DFT results

At the r²SCAN level, CaSc₃Se₄ (space group P4/mmm, tetragonal) shows a visible light transmittance of a 10 nm film of 88 %, an energy width ΔE of the hyperbolic window of 0.15 eV and a mean imaginary dielectric constant ε₂ due to interband transitions at wavelengths of 800 to 2500 nm of 13.
At the r²SCAN level, AgInGa₂ (space group P2₁/m, monoclinic) shows a mean Ag Bader volume of 20.6 Å³, a mean In Bader volume of 22.0 Å³ and a mean Ga Bader volume of 19.4 Å³.
According to r²SCAN, CrCoAl₅ (space group P4/mmm, tetragonal) has an imaginary part of the interband dielectric function at 3 eV of 17 and an imaginary part of the interband dielectric function at 5 eV of 12.
At the r²SCAN level, UNi₂ (space group P6₃/mmc, hexagonal) shows a nearest-neighbour Ni–Ni distance of 2.42 Å and a nearest-neighbour U–Ni distance of 2.87 Å.
According to r2SCAN+rVV10, Rb₂KGaBi₂ (space group Ibam, orthorhombic) has a mh* (∥ b) of 1.2 m0, a hole mass parallel to the c-axis of 1.3 m0 and an effective mass of holes in the a direction of 2.2 m0.
At the HSE level, Ba₄ZnPu₃O₁₂ (space group P1̄, triclinic) shows a calculated bandgap energy of 2.55 eV.
According to r²SCAN, LaPdAg (space group P6̄2m, hexagonal) has an electron occupation of the 5d subshell per lanthanum atom of 2.1, a La 5d-band center vs. EF (occupied states) of -2.34 eV, an electron occupation of the 4f subshell per lanthanum atom of 0.2, a La 4f-band center vs. EF (occupied states) of -2.43 eV, an electron occupation of the 4d subshell per palladium atom of 9.3 and a Pd 4d-band center vs. EF (occupied states) of -3.12 eV.
At the r²SCAN level, Ca5Pd2Bi (space group I4/mcm) shows a C_abs/V of a small sphere in water (400–700 nm) of 23 μm²/μm³ and a C_abs/V of a small sphere in water (700–1350 nm) of 11 μm²/μm³.